Computed values

SiH3 on clean Ir(111), associative (non-dissociative) adsorption at 0.98 nm⁻²
functional: RPBE
remark: at best metastable, as a reacted form is lower in r2SCAN+rVV10
d_min(Si_ads-Ir_surf): 2.42 Å